{"formula": "a-Ga2O3", "case": "O atom (of those within 4 Å) whose 1s level changes most at an O vacancy holding one H (charge +1)", "xc": "HSE06 ΔSCF on r2SCAN geometries", "remark": "not checked against measurements; a learned potential made the glass; some sites include a lasting rearrangement of the glass", "site-to-site variation (1σ) in the O 1s core-level shift across 12 sites [eV]": 0.55}
{"formula": "amorphous In-Ga-Zn-O (In:Ga:Zn = 2:1:3)", "case": "O atom (of those within 4 Å) whose 1s level changes most at an O vacancy (charge +2)", "xc": "HSE06 ΔSCF on r2SCAN geometries", "remark": "not checked against measurements; a learned potential made the glass; some sites include a lasting rearrangement of the glass", "site-to-site variation (1σ) in the O 1s core-level shift across 8 sites [eV]": 0.49}
{"formula": "amorphous In-Ga-Zn-O (In:Ga:Zn = 1:1:2)", "case": "hydroxyl's O at interstitial H (charge +1)", "xc": "LAK ΔSCF on r2SCAN geometries", "remark": "a learned potential made the glass; some sites include a lasting rearrangement of the glass", "site-to-site variation (1σ) in the O 1s core-level shift across 23 sites [eV]": 0.38}
{"formula": "amorphous In-Ga oxide (In:Ga = 1:1)", "case": "O atom (of those within 4 Å) whose 1s level changes most at an O vacancy holding one H (charge +1)", "xc": "r2SCAN ΔSCF", "remark": "not checked against measurements; a learned potential made the glass; some sites include a lasting rearrangement of the glass", "site-to-site variation (1σ) in the O 1s core-level shift across 12 sites [eV]": 0.27}
{"formula": "underdense amorphous InGaZnO4 of density 5.53 g/cm³", "case": "hydroxyl's O at interstitial H (charge -1; with two electrons trapped on metals)", "xc": "HSE06 ΔSCF on r2SCAN geometries", "remark": "a learned potential made the glass; some sites may ionize in a larger cell; some sites aren't minima in HSE06; most sites include a lasting rearrangement of the glass; most sites are probably less stable than at charge +1", "site-to-site variation (1σ) in the O 1s core-level shift across 32 sites [eV]": 0.65}
{"formula": "amorphous In-Ga-Zn-O (In:Ga:Zn = 2:1:2)", "case": "O atom (of those within 4 Å) whose 1s level changes most at an O vacancy holding one H (charge -1; with two electrons trapped on metals)", "xc": "r2SCAN ΔSCF", "remark": "not checked against measurements; a learned potential made the glass; most sites may ionize in a larger cell; some sites aren't minima in HSE06; some sites include a lasting rearrangement of the glass; most sites are probably less stable than at charge +1", "site-to-site variation (1σ) in the O 1s core-level shift across 10 sites [eV]": 0.55}
{"formula": "amorphous In-Ga-Zn-O (In:Ga:Zn = 4:1:1)", "case": "hydroxyl's O at an O vacancy holding two H (charge +2)", "xc": "LAK ΔSCF on r2SCAN geometries", "remark": "a learned potential made the glass; some sites include a lasting rearrangement of the glass", "site-to-site variation (1σ) in the O 1s core-level shift across 4 sites [eV]": 0.27}
{"formula": "amorphous In2O3", "case": "O atom (of those within 4 Å) whose 1s level changes most at an O vacancy holding one H (charge +1)", "xc": "LAK ΔSCF on r2SCAN geometries", "remark": "not checked against measurements; a learned potential made the glass; some sites include a lasting rearrangement of the glass", "site-to-site variation (1σ) in the O 1s core-level shift across 12 sites [eV]": 0.31}
{"formula": "amorphous In-Ga-Zn oxide (In:Ga:Zn = 5:1:6)", "case": "O atom (of those within 4 Å) whose 1s level changes most at interstitial H (charge -1)", "xc": "r2SCAN ΔSCF", "remark": "not checked against measurements; a learned potential made the glass; some sites include a lasting rearrangement of the glass; most sites probably have a lower form", "site-to-site variation (1σ) in the O 1s core-level shift across 16 sites [eV]": 0.39}
{"formula": "amorphous Ga-Zn oxide (Ga:Zn = 2:1)", "case": "O atom (of those within 4 Å) whose 1s level changes most at an O vacancy holding one H (charge +1)", "xc": "r2SCAN ΔSCF", "remark": "not checked against measurements; a learned potential made the glass; some sites include a lasting rearrangement of the glass", "site-to-site variation (1σ) in the O 1s core-level shift across 6 sites [eV]": 0.70}
{"formula": "amorphous gallium-zinc oxide (1:2 Ga:Zn)", "case": "O atom (of those within 4 Å) whose 1s level changes most at interstitial H (charge -1)", "xc": "r2SCAN ΔSCF", "remark": "not checked against measurements; a learned potential made the glass; some sites include a lasting rearrangement of the glass; most sites probably have a lower form", "site-to-site variation (1σ) in the O 1s core-level shift across 8 sites [eV]": 0.25}
{"formula": "amorphous In-Ga-Zn-O (In:Ga:Zn = 1:4:1)", "case": "O atom (of those within 4 Å) whose 1s level changes most at an O vacancy holding one H (charge -1; with two electrons trapped on metals)", "xc": "LAK ΔSCF on r2SCAN geometries", "remark": "not checked against measurements; a learned potential made the glass; some sites may ionize in a larger cell; some sites include a lasting rearrangement of the glass; most sites are probably less stable than at charge +1", "site-to-site variation (1σ) in the O 1s core-level shift across 6 sites [eV]": 0.36}
{"formula": "amorphous In-Zn oxide (In:Zn = 1:1)", "case": "hydroxyl's O at an O vacancy holding two H (charge +2)", "xc": "LAK ΔSCF on r2SCAN geometries", "remark": "a learned potential made the glass; some sites aren't minima in HSE06", "site-to-site variation (1σ) in the O 1s core-level shift across 4 sites [eV]": 0.27}
{"formula": "amorphous indium-zinc oxide (1:3 In:Zn)", "case": "hydroxyl's O at interstitial H (charge -1; with two electrons trapped on metals)", "xc": "LAK ΔSCF on r2SCAN geometries", "remark": "a learned potential made the glass; most sites may ionize in a larger cell; some sites include a lasting rearrangement of the glass; most sites are probably less stable than at charge +1", "site-to-site variation (1σ) in the O 1s core-level shift across 16 sites [eV]": 0.51}
{"formula": "amorphous In-Ga-Zn-O (In:Ga:Zn = 3:1:1)", "case": "O atom (of those within 4 Å) whose 1s level changes most at an O vacancy holding one H (charge -1; with two electrons trapped on metals)", "xc": "HSE06 ΔSCF on r2SCAN geometries", "remark": "not checked against measurements; a learned potential made the glass; most sites may ionize in a larger cell; some sites include a lasting rearrangement of the glass; most sites are probably less stable than at charge +1", "site-to-site variation (1σ) in the O 1s core-level shift across 9 sites [eV]": 0.53}
{"formula": "amorphous In-Ga-Zn-O (In:Ga:Zn = 3:1:2)", "case": "O atom (of those within 4 Å) whose 1s level changes most at an O vacancy (charge +2)", "xc": "HSE06 ΔSCF on r2SCAN geometries", "remark": "not checked against measurements; a learned potential made the glass; some sites include a lasting rearrangement of the glass", "site-to-site variation (1σ) in the O 1s core-level shift across 21 sites [eV]": 0.42}